{"formula": "MgHgS2", "sg": "P-4m2", "case": "on the lattice of CdHgS2", "xc": "GGA-PBEsol", "average nearest-neighbor distance [Å]": 2.515, "average distance from the Mg site to its 4 nearest neighbors [Å]": 2.492}
{"formula": "B1 titanium monocarbide", "case": "+1.12% shear strain between [110] and [001]", "xc": "GGA-PBEsol", "average nearest-neighbor distance [Å]": 2.147, "shortest C–X distance (X in the first shell) [Å]": 2.147, "d_max from C to its first coordination shell [Å]": 2.147}
{"formula": "tetragonal Ti2AgAl", "sg": "I4/mmm", "case": "on the lattice of Ti2CuAl", "xc": "GGA-PBEsol", "average nearest-neighbor distance [Å]": 2.730, "average distance from the Ag site to its 12 nearest neighbors [Å]": 2.749}
{"formula": "CuAu-ordered InGaP2", "sg": "P-4m2", "case": "+2% biaxial strain in the (001) plane, other dimensions held", "xc": "GGA-PBEsol", "average nearest-neighbor distance [Å]": 2.451, "shortest In–X distance (X in the first shell) [Å]": 2.553, "d_max from In to its first coordination shell [Å]": 2.553}
{"formula": "GaAl2P2As", "sg": "P3m1", "case": "+3% biaxial strain in the (0001) plane, other dimensions held", "xc": "GGA-PBEsol", "average nearest-neighbor distance [Å]": 2.413, "shortest Al–X distance (X in the first shell) [Å]": 2.387, "d_max from Al to its first coordination shell [Å]": 2.472}
{"formula": "tetragonal tin(II) sulfide (SnS)", "sg": "P42/mmc", "case": "on the lattice of PtS", "xc": "r²SCAN", "average nearest-neighbor distance [Å]": 2.322, "average distance from the Sn site to its 4 nearest neighbors [Å]": 2.322}
{"formula": "Mg2SiO4", "sg": "Fd-3m", "case": "+2.4% uniaxial strain along [001], other dimensions held", "xc": "GGA-PBEsol", "average nearest-neighbor distance [Å]": 1.792, "shortest Si–X distance (X in the first shell) [Å]": 1.681, "d_max from Si to its first coordination shell [Å]": 1.681}
{"formula": "rhombohedral GeSiC2", "sg": "R3m", "case": "+3% biaxial strain in the (0001) plane, other dimensions held", "xc": "GGA-PBEsol", "average nearest-neighbor distance [Å]": 1.791, "shortest Si–X distance (X in the first shell) [Å]": 1.978, "d_max from Si to its first coordination shell [Å]": 1.978}
{"formula": "rock-salt TiN", "sg": "Fm-3m", "case": "+1% biaxial strain in the (110) plane, other dimensions held", "xc": "GGA-PBEsol", "average nearest-neighbor distance [Å]": 2.113, "shortest Ti–X distance (X in the first shell) [Å]": 2.113, "d_max from Ti to its first coordination shell [Å]": 2.123}
{"formula": "trigonal SrMg2N2", "sg": "P-3m1", "case": "+1.6% biaxial strain in the (0001) plane, other dimensions held", "xc": "GGA-PBEsol", "average nearest-neighbor distance [Å]": 2.302, "shortest Mg–X distance (X in the first shell) [Å]": 2.190, "d_max from Mg to its first coordination shell [Å]": 2.233}
{"formula": "Cu", "sg": "Fm-3m", "case": "-2.4% biaxial strain in the (001) plane, other dimensions held", "xc": "GGA-PBEsol", "average nearest-neighbor distance [Å]": 2.460, "shortest Cu–X distance (X in the first shell) [Å]": 2.460, "d_max from Cu to its first coordination shell [Å]": 2.490}
{"formula": "VNb2CN2", "sg": "I4/mmm", "case": "on the lattice of ZrNb2CN2", "xc": "r²SCAN", "average nearest-neighbor distance [Å]": 2.122, "average distance from the V site to its 6 nearest neighbors [Å]": 2.242}
{"formula": "rock-salt ZrN", "sg": "Fm-3m", "case": "+3.6% biaxial strain in the (001) plane, other dimensions held", "xc": "GGA-PBEsol", "average nearest-neighbor distance [Å]": 2.276, "shortest N–X distance (X in the first shell) [Å]": 2.276, "d_max from N to its first coordination shell [Å]": 2.358}
{"formula": "tetragonal GaAl2P3", "sg": "I-4m2", "case": "on the lattice of GaAl2As3", "xc": "GGA-PBEsol", "average nearest-neighbor distance [Å]": 2.457, "average distance from the P site to its 4 nearest neighbors [Å]": 2.458}
{"formula": "bcc sodium", "case": "+1.12% shear strain between [110] and [001]", "xc": "GGA-PBEsol", "remark": "doubtful", "average nearest-neighbor distance [Å]": 3.594, "shortest Na–X distance (X in the first shell) [Å]": 3.594, "d_max from Na to its first coordination shell [Å]": 3.632}
{"formula": "α-lithia", "case": "+2.25% shear strain between [001] and [110]", "xc": "GGA-PBEsol", "average nearest-neighbor distance [Å]": 1.964, "shortest Li–X distance (X in the first shell) [Å]": 1.964, "d_max from Li to its first coordination shell [Å]": 2.005}
{"formula": "AlB2N3", "sg": "I-4m2", "case": "+1% biaxial strain in the (100) plane, other dimensions held", "xc": "GGA-PBEsol", "average nearest-neighbor distance [Å]": 1.655, "shortest B–X distance (X in the first shell) [Å]": 1.612, "d_max from B to its first coordination shell [Å]": 1.633}
{"formula": "Li3As", "sg": "P63/mmc", "case": "+3% uniaxial strain along [0001], other dimensions held", "xc": "GGA-PBEsol", "average nearest-neighbor distance [Å]": 2.576, "shortest Li–X distance (X in the first shell) [Å]": 2.516, "d_max from Li to its first coordination shell [Å]": 2.864}
{"formula": "trigonal H2CdO2", "sg": "P-3m1", "case": "-2.4% biaxial strain in the (0001) plane, other dimensions held", "xc": "PBE+D3(BJ)", "average nearest-neighbor distance [Å]": 1.247}
{"formula": "orthorhombic disilicon dinitride oxide (Si2N2O)", "sg": "Cmc21", "case": "+3% uniaxial strain along [010], other dimensions held", "xc": "GGA-PBEsol", "average nearest-neighbor distance [Å]": 1.675, "shortest Si–X distance (X in the first shell) [Å]": 1.637, "d_max from Si to its first coordination shell [Å]": 1.751}
{"formula": "TiRu", "sg": "Pm-3m", "case": "on the lattice of VRu", "xc": "GGA-PBEsol", "average nearest-neighbor distance [Å]": 2.573, "average distance from the Ti site to its 8 nearest neighbors [Å]": 2.573}
{"formula": "orthorhombic Al3PSb2", "sg": "Imm2", "case": "on the lattice of Ga3PSb2", "xc": "GGA-PBEsol", "average nearest-neighbor distance [Å]": 2.456, "average distance from the Al site to its 4 nearest neighbors [Å]": 2.552}
{"formula": "rutile stannic oxide", "sg": "P42/mnm", "case": "+1% uniaxial strain along [001], other dimensions held", "xc": "GGA-PBEsol", "average nearest-neighbor distance [Å]": 2.070, "shortest O–X distance (X in the first shell) [Å]": 2.070, "d_max from O to its first coordination shell [Å]": 2.084}
{"formula": "trigonal CdZnSe2", "sg": "P3m1", "case": "on the lattice of MgZnSe2", "xc": "GGA-PBEsol", "average nearest-neighbor distance [Å]": 2.461, "average distance from the Cd site to its 4 nearest neighbors [Å]": 2.573}